| compound | space group | system | method | remark | energy cost of swapping two nearby atoms [eV] |
|---|---|---|---|---|---|
| Ge2 Pd2 Y1 | I4/mmm | one germanium and one palladium atom with their lattice sites swapped, charge: 0 | r²SCAN | - | 1.60 |
| chalcopyrite CuAlSe2 | I-42d | one aluminum and one copper atom with their lattice sites swapped, charge: 0 | r²SCAN | - | 1.25 |
| LaNiO3 | R-3c | La and Ni on each other's sites, charge: 0 | r2SCAN+U | - | 4.97 |
| Sn5 Te6 | R-3m | one tin and one tellurium atom with their lattice sites swapped, charge: 0 | r2SCAN+rVV10 | - | 1.22 |
| Ga2 Hf6 Ni1 | P-62m | one gallium and one nickel atom with their lattice sites swapped, charge: 0 | r²SCAN | - | 1.26 |
| Mg1 O3 V1 | Cmcm | one magnesium and one vanadium atom with their lattice sites swapped, charge: 0 | r2SCAN+U | - | 3.73 |
| V4Co2N | Fd-3m | Co and V on each other's sites, charge: 0 | r²SCAN | - | 1.30 |
| Ba2 Ga1 O6 Ta1 | Fm-3m | one gallium and one tantalum atom with their lattice sites swapped, charge: 0 | r²SCAN | - | 0.90 |
| YB2C | Pbam | B and Y on each other's sites, charge: 0 | r²SCAN | ends as another defect, in which an exchanged atom lies far from the site that it was given | 10.32 |
| cation-ordered rock salt Li3NbO4 | - | one lithium and one niobium atom with their lattice sites swapped, charge: 0 | r²SCAN | - | 2.24 |
| C2 Fe1 Ho1 | Amm2 | one iron and one holmium atom with their lattice sites swapped, charge: 0 | r²SCAN | - | 6.00 |
| Mg1 Ni2 O4 | I41/a | one magnesium and one nickel atom with their lattice sites swapped, charge: 0 | r2SCAN+U | - | 0.53 |
| Al1 O4 Ta1 | C2/m | one aluminum and one tantalum atom with their lattice sites swapped, charge: 0 | r²SCAN | - | 2.16 |
| B1 C1 Li1 | P63/mmc | one boron and one lithium atom with their lattice sites swapped, charge: 0 | r²SCAN | ends as another defect, in which an exchanged atom lies far from the site that it was given | 8.38 |
| Bi2O2(TeO3) | Aem2 | Bi and Te on each other's sites, charge: 0 | r2SCAN+rVV10 | - | 0.74 |
| In5 Sr3 | Cmcm | one indium and one strontium atom with their lattice sites swapped, charge: 0 | r²SCAN | - | 2.61 |